* a-InGaZnO4 obtained at a quenching rate of 270 K ps⁻¹, O atom (bonded to 2 Ga and 1 Zn; 3.85 Å from the defect) at an O vacancy (charge +2; the missing O was bonded to 1 Ga and 2 Zn; nearest metals Ga at 2.0 Å, Ga at 3.0 Å, Zn at 3.0 Å, Zn at 3.0 Å and Ga at 3.1 Å): r2SCAN meta-GGA (remark: such values missed their lab check; a learned potential made the glass; includes a lasting rearrangement of the glass) ¹⁷O quadrupolar coupling constant C_Q 5.52 MHz, electric-field-gradient (EFG) asymmetry η 0.62